First-principles data

Q: What does r2SCAN give for Tl2PbBi (space group P4mm)?
A: The bulk modulus is 30 GPa.